pristine rhodium (111) substrate, Cl atom (bonded to Si) of intact adsorbed SiCl2, surface coverage 1.01 nm⁻²; PBEsol ΔSCF on r2SCAN+rVV10 geometries (remark: not checked against measurements; at best metastable, as a reacted form is lower); Cl 2p3/2 core-electron binding energy shift (ΔCEBE) relative to Cl bound to Si in an isolated SiCl$_{2}$ molecule once the adsorbate-free substrate's work function is added: -2.06 eV
tetragonal (P42/nmc) ZrO2 with La on 12.5% of the cation sites and compensating vacancies on 3.12% of the O sites, stress-free, one quasi-random Zr28La4O62 cell; r2SCAN+rVV10 (remark: this method missed its lab check; the polar phase is strongly distorted); energy relative to the polar orthorhombic Pca2_1 phase: -31.3 meV per formula unit
Zr(NMe2)4 adsorbed on α-cristobalite SiO2(101) with 2.4 OSiMe3 and 2.4 OH per nm², not dissociated, surface concentration 0.61E14 cm-2; r2SCAN+rVV10 (remark: one of several forms of this termination); surface deformation energy: 0.10 eV; distortion energy of the adsorbate, E$_{dist}$,ads: 0.15 eV; interaction energy between the deformed adsorbate and the deformed surface: -1.09 eV; nonlocal correlation contribution to the adsorption energy (dispersion): -0.74 eV
loss of a neutral Ru atom from gaseous RuBr⁺ to give Br⁺; ωB97M-V//ωB97X-D3(BJ) (remark: not checked against measurements; includes a large, rough spin-orbit shift; an atom's spin-orbit lowering may be too small); ΔE$_{diss}$(0 K): 6.87 eV
low-density amorphous InGaZnO$_{4}$ (4.75 g/cm³), Ga atom (bonded to 4 O; 2.20 Å from the defect) at an O vacancy holding one H (charge +1; as H on metal; the missing O was bonded to 1 In, 1 Ga and 1 Zn; nearest metals Zn at 1.8 Å, Ga at 2.2 Å, In at 2.2 Å, Ga at 3.2 Å and Zn at 3.7 Å); DFT (r2SCAN) (remark: such values missed their lab check; a learned potential made the glass); ⁷¹Ga quadrupolar coupling constant C_Q: 22.3 MHz; quadrupolar asymmetry parameter η$_{Q}$: 0.79
amorphous oxide of In and Ga in the atomic ratio 1:5, O atom (bonded to 3 Ga; 3.96 Å from the defect) at interstitial H (charge -1; as a hydroxyl; nearest metals Ga at 2.5 Å, In at 2.6 Å, Ga at 2.7 Å, Ga at 3.0 Å and Ga at 3.1 Å); LAK on r2SCAN geometries (remark: such values missed their lab check; a learned potential made the glass; metals trap two of the electrons, and in HSE06 such forms are almost never as stable as charge +1); ¹⁷O NMR quadrupolar coupling parameter C_Q: 6.47 MHz
BaPt$_{2}$Cd$_{4}$ (P4$_{2}$/mnm, #136), structure optimized with r2SCAN; hybrid DFT (HSE06); average Fermi velocity: 9.36 ×10⁵ m/s
NiSi (nickel monosilicide) (Pnma, #62), exchange of a host Ni atom with a neighboring Ni vacancy, hop length 2.69 Å, hop vector (-0.02, -0.5, -0.38) in units of the lattice vectors a, b, c; r2SCAN + a wind-force scattering model (remark: this method missed its lab check; its sign is often wrong in transition metals); electron-wind parameter K = ρZ_wind for I ∥ jump vector, counted negative when the wind drives the atom along the electron flow: -183 micro-ohm cm; electron-wind force coefficient K, Z$_{wind}$ × ρ, b-axis current (minus sign means driven along the electron flow): -301 micro-ohm cm; electromigration wind coefficient K, ρ × Z*$_{wind}$, with j ∥ c (negative = force in the direction of electron flow): -109 micro-ohm cm
dissociation of adsorbed HCO into adsorbed CH and an adsorbed O atom on Si-terminated MnP-type RhSi(011) (axes b < a < c); harmonic transition-state theory on r2SCAN+rVV10//rev-vdW-DF2 (remark: the same calculation in rev-vdW-DF2 missed its lab check on barriers); log10(k$_{1}$/s⁻¹), forward step, T = 200 °C: 0.4; log10(k$_{1}$/s⁻¹), forward step, T = 300 °C: 2.6; log10(k$_{1}$/s⁻¹), forward step, T = 400 °C: 4.2; common logarithm of the rate constant of the back reaction in s⁻¹ per site, at 300 °C and unit coverages: 7.7
amorphous Al2O3 with 7.2 OH per nm², reaction O-[C3H9Si]* + MoCl5 → O-MoCl4* + [C3H9Si]Cl at a full inhibitor layer of (dimethylamino)trimethylsilane (bound by SiMe3(NMe2) + H* → SiC3H9* + C2H7N; 2.7 per nm²), 1.11 nm² cell, gas at 10 Pa; transition-state theory on rev-vdW-DF2//r2SCAN+rVV10 (remark: not checked against measurements; one patch of a glass that a learned potential made; the slab has a lower form; with estimated vibrations); log10 of the net rate per site in s⁻¹ at 250 °C, ignoring competing reactions: -10.9; log10 of the net rate per site in s⁻¹ at 400 °C, ignoring competing reactions: -8.8; log10 of the net rate per site in s⁻¹ at 550 °C, ignoring competing reactions: -7.5
the aqueous conversion of [Cu(C3H2O4)(H2O)2]⁻ (T-shaped, singlet, ligand bound by 1 carboxyl O) to [Cu(C3H3O4)(OH)]⁻ (linear, singlet, ligand bound by 1 carboxyl O, protonated at carboxyl O), balanced by liquid water; ligand, in any protonation state: malonate; ωB97M-V/SMD//B3LYP-D4 with no outer waters (remark: not checked against measurements); standard Gibbs free energy change at 25 °C: 0.4 kJ mol⁻¹
amorphous InGaZnO_x (In/Ga/Zn molar ratio 1/1/2), O atom (bonded to 1 In, 1 Ga and 2 Zn; 2.67 Å from the defect) at interstitial H (charge -1; as H on metal; nearest metals Zn at 1.7 Å, In at 1.9 Å, Zn at 3.2 Å, Ga at 3.3 Å and Ga at 3.3 Å); LAK on r2SCAN geometries (remark: such values missed their lab check; a learned potential made the glass; usually not the lowest form at this charge); ¹⁷O NMR quadrupolar coupling parameter C_Q: -2.44 MHz
rutile TiO$_{2}$ with 2 Ga_Ti and 1 V_O per 8-f.u. cell, fully strained single-domain (101) epilayer on RuO$_{2}$, lowest-energy configuration sampled, SG P1, axes as in ideal rutile, at 0 K and constant strain; DFT (PBEsol) (remark: the same calculation in r2SCAN+rVV10 missed its lab check; for one orientation of the dopants; r2SCAN+rVV10 missed a lab check of how strain shifts anatase's soft mode; undoped rutile TiO2 comes out much too soft); out-of-plane induced polarization at 1 MV/cm (softer sense): 8.24 μC/cm2; dielectric energy storage density under 1 MV/cm perpendicular to the film for the softer field sign: 4.23 J/cm³
unsupported 5-cation-layer (111) slab cleaved from ferroelectric o-HfO$_{2}$ (Pca21), polar along c, each face carrying 5 H$_{2}$O per 45 Å² surface cell; PBEsol on r2SCAN+rVV10 geometries (remark: not checked against measurements; includes the effect of the field from its faces' net charge); slab energy in excess of the bulk crystal and free H$_{2}$O at 0 K, divided by the total area of both surfaces: -0.493 J/m2; energy above the monoclinic bulk (space group P21/c), with H$_{2}$O referenced to the free molecule at 0 K: -78.3 meV per cation
HfO$_{2}$ in the tetragonal P42/nmc phase with 6.25% cerium substitution on the cation sublattice, epitaxially strained to the (111) plane of the polar phase at -1% biaxial strain, in its own lowest-energy orientation, single Hf$_{30}$Ce$_{2}$O$_{64}$ SQS; DFT-LDA (remark: the same calculation in r2SCAN+rVV10 missed its lab check; the tetragonal cell is distorted, and is tetragonal only on average); relative energy (polar Pca2_1 film = 0): 55.5 meV per formula unit
splitting of chemisorbed CO$_{2}$ into adsorbed CO and an oxygen adatom on Al-terminated Al$_{3}$Ta(110); harmonic transition-state theory on optB88-vdW//rev-vdW-DF2 (remark: the same calculation in rev-vdW-DF2 missed its lab check on barriers; the saddle has no imaginary mode on a rigid slab; a lower minimum than the products' lies just after the saddle); common logarithm of the rate constant of the back reaction in s⁻¹ per site, at 300 °C and unit coverages: 3.3